{"compound": "Co2GeS4", "space_group": "Fd-3m", "method": "r2SCAN", "Co-3d N(EF) per eV per Co atom": 0.62, "Ge-4s N(EF) per eV per Ge atom": 0.063, "Ge-4p N(EF) per eV per Ge atom": 0.11, "S-3p N(EF) per eV per S atom": 0.24}
{"compound": "orthorhombic B1 Ni4 Zn1", "space_group": "Immm", "method": "r2SCAN", "Ni-3d N(EF) per eV per Ni atom": 0.54, "Zn-3d N(EF) per eV per Zn atom": 0.015, "B-2p N(EF) per eV per B atom": 0.23}
{"compound": "rhombohedral Ge3 P1 Se3 Y8", "space_group": "R-3m", "method": "r2SCAN+rVV10", "Y-4d N(EF) per eV per Y atom": 0.45, "Ge-4s N(EF) per eV per Ge atom": 0.002, "Ge-4p N(EF) per eV per Ge atom": 0.14, "P-3p N(EF) per eV per P atom": 0.013, "Se-4p N(EF) per eV per Se atom": 0.049}
{"compound": "cubic Al1 Pd1 Pt1 Zn1", "space_group": "F-43m", "method": "r2SCAN", "Pd-4d N(EF) per eV per Pd atom": 0.28, "Pt-5d N(EF) per eV per Pt atom": 0.30, "Zn-3d N(EF) per eV per Zn atom": 0.009, "Al-3p N(EF) per eV per Al atom": 0.42}
{"compound": "BaCaPd2Al4", "space_group": "Amm2", "method": "r2SCAN", "Ba-5d N(EF) per eV per Ba atom": 0.45, "Ca-3d N(EF) per eV per Ca atom": 0.30, "Pd-4d N(EF) per eV per Pd atom": 0.13, "Al-3p N(EF) per eV per Al atom": 0.38}
{"compound": "tetragonal Ir1 Ru4 V5", "space_group": "P4/mmm", "method": "r2SCAN", "V-3d N(EF) per eV per V atom": 1.15, "Ru-4d N(EF) per eV per Ru atom": 0.51, "Ir-5d N(EF) per eV per Ir atom": 0.51}
{"compound": "cubic Al1 Au1 Cu1 Ti1", "space_group": "F-43m", "method": "r2SCAN", "Ti-3d N(EF) per eV per Ti atom": 1.19, "Cu-3d N(EF) per eV per Cu atom": 0.054, "Au-5d N(EF) per eV per Au atom": 0.13, "Al-3p N(EF) per eV per Al atom": 0.20}
{"compound": "cubic Au1 Mg1 Pd2", "space_group": "Fm-3m", "method": "r2SCAN", "Pd-4d N(EF) per eV per Pd atom": 0.12, "Au-5d N(EF) per eV per Au atom": 0.063}
{"compound": "BaCeSn2S6", "space_group": "Pmc21", "method": "r2SCAN", "Ba-5d N(EF) per eV per Ba atom": 0.005, "Ce-5d N(EF) per eV per Ce atom": 0.021, "Ce-4f N(EF) per eV per Ce atom": 1.05, "Sn-5s N(EF) per eV per Sn atom": 0.023, "Sn-5p N(EF) per eV per Sn atom": 0.004, "S-3p N(EF) per eV per S atom": 0.015}
{"compound": "orthorhombic In3 Se1", "space_group": "Imma", "method": "r2SCAN+rVV10", "In-5s N(EF) per eV per In atom": 0.085, "In-5p N(EF) per eV per In atom": 0.35, "Se-4p N(EF) per eV per Se atom": 0.17}
{"compound": "tetragonal Mg1 Pt9 V2", "space_group": "P4/mmm", "method": "r2SCAN", "V-3d N(EF) per eV per V atom": 0.84, "Pt-5d N(EF) per eV per Pt atom": 0.70}
{"compound": "hexagonal Ba1 Rh2 Zn3", "space_group": "P6/mmm", "method": "r2SCAN", "Ba-5d N(EF) per eV per Ba atom": 0.32, "Rh-4d N(EF) per eV per Rh atom": 0.29, "Zn-3d N(EF) per eV per Zn atom": 0.007}